| crystal | symmetry | method | activation barrier for interstitial hydrogen migration in three dimensions [eV] |
|---|---|---|---|
| Ac4Al3CrO12 | P4/mmm | r2SCAN (on a learned potential's structures, which DFT didn't relax again where its forces were small, with any size correction from that potential's own relaxations) | 0.28 |